## MgCd2ZnTe4 (space group R3m)
GAM results
theoretical E_gap: 0.75 eV

## tetragonal ordered Cs₀.₅Rb₀.₅CaAs (space group P4mm, tetragonal)
DFT-LDA results
theoretical E_gap: 1.06 eV

## hexagonal hafnium platinum silicide HfPtSi (space group P6₃mc, hexagonal)
optB88-vdW results
theoretical E_gap: 0.00 eV

## ZrZn5 (space group Cmmm)
HSE results
theoretical E_gap: 0.00 eV